Simulation summary

1. K4SrU3O12 [Im-3m], holes: r2SCAN + spin-orbit coupling Seebeck coefficient at 300 K (doping 1e+18 per cm³) 603 μV/K, Seebeck coefficient at 300 K (doping 1e+19 per cm³) 405 μV/K, Seebeck coefficient at 300 K (doping 1e+20 per cm³) 215 μV/K, Seebeck coefficient at 300 K (doping 1e+21 per cm³) 71 μV/K
2. BaScS2F [P4/mmm], holes: HSE06 + spin-orbit coupling Seebeck coefficient at 300 K (doping 1e+18 per cm³) 448 μV/K, Seebeck coefficient at 300 K (doping 1e+19 per cm³) 255 μV/K, Seebeck coefficient at 300 K (doping 1e+20 per cm³) 98 μV/K, Seebeck coefficient at 300 K (doping 1e+21 per cm³) 40 μV/K
3. Cs2HfF6 [P-3m1], holes: r2SCAN + spin-orbit coupling (remark: The holes are so heavy that they may hop rather than move in bands, which the calculation assumes) Seebeck coefficient at 300 K (doping 1e+18 per cm³) 834 μV/K, Seebeck coefficient at 300 K (doping 1e+19 per cm³) 636 μV/K, Seebeck coefficient at 300 K (doping 1e+20 per cm³) 439 μV/K, Seebeck coefficient at 300 K (doping 1e+21 per cm³) 248 μV/K
4. antifluorite Rb2O, holes: r2SCAN + spin-orbit coupling Seebeck coefficient at 300 K (doping 1e+18 per cm³) 831 μV/K, Seebeck coefficient at 300 K (doping 1e+19 per cm³) 632 μV/K, Seebeck coefficient at 300 K (doping 1e+20 per cm³) 435 μV/K, Seebeck coefficient at 300 K (doping 1e+21 per cm³) 243 μV/K
5. monoclinic Bi4Ti3O12, holes: r2SCAN + spin-orbit coupling (remark: The holes are so heavy that they may hop rather than move in bands, which the calculation assumes) Seebeck coefficient at 300 K (doping 1e+18 per cm³) 704 μV/K, Seebeck coefficient at 300 K (doping 1e+19 per cm³) 506 μV/K, Seebeck coefficient at 300 K (doping 1e+20 per cm³) 311 μV/K, Seebeck coefficient at 300 K (doping 1e+21 per cm³) 130 μV/K
6. wurtzite-derived Mg2SbN3, n-type conduction: HSE06 + spin-orbit coupling Seebeck coefficient at 300 K (doping 1e+18 per cm³) -313 μV/K, Seebeck coefficient at 300 K (doping 1e+19 per cm³) -136 μV/K, Seebeck coefficient at 300 K (doping 1e+20 per cm³) -37 μV/K
7. CsTh2(PO4)3 [C2/c], n-type conduction: r2SCAN + spin-orbit coupling (remark: The electrons are so heavy that they may hop rather than move in bands, which the calculation assumes) Seebeck coefficient at 300 K (doping 1e+18 per cm³) -786 μV/K, Seebeck coefficient at 300 K (doping 1e+19 per cm³) -588 μV/K, Seebeck coefficient at 300 K (doping 1e+20 per cm³) -389 μV/K, Seebeck coefficient at 300 K (doping 1e+21 per cm³) -189 μV/K
8. Y2Ge2O7 [C2/m], holes: HSE06 + spin-orbit coupling Seebeck coefficient at 300 K (doping 1e+18 per cm³) 693 μV/K, Seebeck coefficient at 300 K (doping 1e+19 per cm³) 495 μV/K, Seebeck coefficient at 300 K (doping 1e+20 per cm³) 301 μV/K, Seebeck coefficient at 300 K (doping 1e+21 per cm³) 134 μV/K
9. Li3P7 [P212121], n-type conduction: r2SCAN + spin-orbit coupling Seebeck coefficient at 300 K (doping 1e+18 per cm³) -628 μV/K, Seebeck coefficient at 300 K (doping 1e+19 per cm³) -432 μV/K, Seebeck coefficient at 300 K (doping 1e+20 per cm³) -246 μV/K, Seebeck coefficient at 300 K (doping 1e+21 per cm³) -93 μV/K
10. PbReO4Cl [Pmn21], n-type conduction: r2SCAN + spin-orbit coupling Seebeck coefficient at 300 K (doping 1e+18 per cm³) -707 μV/K, Seebeck coefficient at 300 K (doping 1e+19 per cm³) -509 μV/K, Seebeck coefficient at 300 K (doping 1e+20 per cm³) -311 μV/K, Seebeck coefficient at 300 K (doping 1e+21 per cm³) -116 μV/K
11. Sr8Cu3In4N5 [Immm], holes: r2SCAN + spin-orbit coupling (remark: The undoped crystal's own electrons and holes change the coefficient by 10 μV/K or more up to 10²⁰ per cm³ at 300 K, up to 10²⁰ at 600 K and up to 10²¹ at 900 K, and the second set's often at heavier doping and lower temperature too. Those values, of which some even have their sign reversed, hang on the overlap, and on giving electrons and holes the same relaxation time. r2SCAN can close a real gap) Seebeck coefficient at 300 K (doping 1e+18 per cm³) -8 μV/K, Seebeck coefficient at 300 K (doping 1e+19 per cm³) -8 μV/K, Seebeck coefficient at 300 K (doping 1e+20 per cm³) -5 μV/K, Seebeck coefficient at 300 K (doping 1e+21 per cm³) 25 μV/K
12. BaBi2O5 [Cmcm], electrons: r2SCAN + spin-orbit coupling (remark: The undoped crystal's own electrons and holes change the coefficient by 10 μV/K or more up to 10²⁰ per cm³ at 300 K, up to 10²⁰ at 600 K and up to 10²¹ at 900 K, and the second set's often at heavier doping and lower temperature too. Those values hang on the overlap, and on giving electrons and holes the same relaxation time. r2SCAN can close a real gap. HSE06 gives these bands no gap) Seebeck coefficient at 300 K (doping 1e+18 per cm³) -11 μV/K, Seebeck coefficient at 300 K (doping 1e+19 per cm³) -21 μV/K, Seebeck coefficient at 300 K (doping 1e+20 per cm³) -70 μV/K, Seebeck coefficient at 300 K (doping 1e+21 per cm³) -23 μV/K
13. Sr2SeS [P4/mmm], holes: r2SCAN + spin-orbit coupling Seebeck coefficient at 300 K (doping 1e+18 per cm³) 509 μV/K, Seebeck coefficient at 300 K (doping 1e+19 per cm³) 315 μV/K, Seebeck coefficient at 300 K (doping 1e+20 per cm³) 141 μV/K, Seebeck coefficient at 300 K (doping 1e+21 per cm³) 50 μV/K
14. Zn2GeF6 [P-31m], n-type conduction: r2SCAN + spin-orbit coupling Seebeck coefficient at 300 K (doping 1e+18 per cm³) -438 μV/K, Seebeck coefficient at 300 K (doping 1e+19 per cm³) -245 μV/K, Seebeck coefficient at 300 K (doping 1e+20 per cm³) -88 μV/K, Seebeck coefficient at 300 K (doping 1e+21 per cm³) -22 μV/K
15. KCdSb [P4/nmm], holes: HSE06 + spin-orbit coupling Seebeck coefficient at 300 K (doping 1e+18 per cm³) 120 μV/K, Seebeck coefficient at 300 K (doping 1e+19 per cm³) 248 μV/K, Seebeck coefficient at 300 K (doping 1e+20 per cm³) 84 μV/K, Seebeck coefficient at 300 K (doping 1e+21 per cm³) 33 μV/K
16. SnO [Pbcm], holes: r2SCAN + spin-orbit coupling Seebeck coefficient at 300 K (doping 1e+18 per cm³) 688 μV/K, Seebeck coefficient at 300 K (doping 1e+19 per cm³) 490 μV/K, Seebeck coefficient at 300 K (doping 1e+20 per cm³) 294 μV/K, Seebeck coefficient at 300 K (doping 1e+21 per cm³) 112 μV/K